Computed values

Task: estimate the r²SCAN+rVV10 result for the reaction O-Cr(C5H5)* + H2O → O-Cr(OH)* + CpH (co-reactant's ligand exchange; following O-H* + CrCp2 → O-Cr(C5H5)* + CpH; the grafted Cr is bonded to one O and one OH of the surface) on α-cristobalite SiO2(101) with 4.9 single silanols per nm² (1.63 nm² cell).
Answer: r(Cr-O), bond formed, in the product geometry 1.90 Å and r(H-O), bond formed, in the product geometry 1.00 Å